Crystal	Symmetry	Theory	Result
Sr<sub>2</sub>FeAlO<sub>6</sub>	Fm-3m	r2SCAN+U	energy gain of the lowest magnetic state found (collinear or noncollinear) over the trial's own order 0.0 meV per magnetic atom; noncollinear stabilization energy with the crystal structure held fixed 0.0 meV per magnetic atom; noncollinear stabilization energy relative to the most stable collinear configuration 0.0 meV per magnetic atom; stabilisation energy of non-coplanar magnetic order with respect to the lowest-energy planar or collinear order 0.0 meV per magnetic atom; energy gain of the most stable spin configuration, collinear or otherwise, over ferromagnetic alignment 5 meV per magnetic atom; magnetization allowing for noncollinear spins 0.00 T
HfAsTe	Immm	r2SCAN+rVV10	atomic volume 22 Å^3/atom